Computed values

We ran transition-state theory on rev-vdW-DF2//r²SCAN+rVV10 (no better than guessing on published processes) on the initial uptake of MoCl5 after the inhibitor trimethoxy(propyl)silane (100 Pa; a full layer wherever it stays) on Si(100)-(2×1), with one H on each dimer atom versus amorphous SiO2 with 4.1 OH per nm² (precursor at 10 Pa) (remark: this method missed its lab check on sticking probabilities; first steps on ideal surfaces, not a film's selectivity; one patch of a glass that a learned potential made; the slab has a lower form; this approach missed its lab check on selectivity; uptake on SiO2 may be too low) and found that its log10 of the uptake rate on H-terminated Si over that on SiO2 (250 °C) is -2.9, its log10 of the uptake rate on H-terminated Si over that on SiO2 (400 °C) is -2.1 and its log10 of the uptake rate on H-terminated Si over that on SiO2 (550 °C) is -1.6.